DFT results

CAM-B3LYP gives Sr<sub>2</sub>H<sub>4</sub>SeS<sub>3</sub> (#8) (remark: doubtful: it includes the strain energy of another functional's geometry) a mixing energy relative to SrH<sub>2</sub>S<sub>2</sub> and SrH<sub>2</sub>Se<sub>2</sub> in the P-3m1 structure of 1.269 meV atom⁻¹.